DFT results

r²SCAN predicts that an In atom (bonded to 6 O; 3.92 Å from the defect) at interstitial H (charge -1; as H on metal; nearest metals Ga at 1.5 Å, Ga at 3.0 Å, In at 3.0 Å, Ga at 3.1 Å and Ga at 3.2 Å) in a-InGaO (In:Ga = 3:1) (remark: not checked against measurements; a learned potential made the glass; usually not the lowest form at this charge; without the cell's charged background, about 0.2 eV higher per unit of positive charge; with the core hole its sign may differ) has an initial-state In 1s binding energy relative to the average for indium in the defect-free film of -0.12 eV and an initial-state chemical shift of the In 1s XPS binding energy from the same atom's defect-free value of -0.05 eV. r²SCAN predicts that an In atom (bonded to 5 O; 3.88 Å from the defect) at interstitial H (charge -1; as H on metal; nearest metals Ga at 1.6 Å, Zn at 1.8 Å, Zn at 2.9 Å, Ga at 3.1 Å and Zn at 3.5 Å) in amorphous InGaZnO₄ (a-InGaZnO₄) (remark: not checked against measurements; a learned potential made the glass; usually not the lowest form at this charge; includes a lasting rearrangement of the glass; without the cell's charged background, about 0.2 eV higher per unit of positive charge; with the core hole its sign may differ) has an initial-state In 1s binding energy relative to the average for indium in the defect-free film of -0.05 eV and an initial-state chemical shift of the In 1s XPS binding energy from the same atom's defect-free value of -0.05 eV.